[DFT (LDA)] Ga10AlInSb8As4 (P1) (remark: doubtful: it includes the strain energy of another functional's geometry): energy of mixing from Ga5AlSb4As2 and Ga5InSb4As2 in the Cm structure = -0.266 meV/atom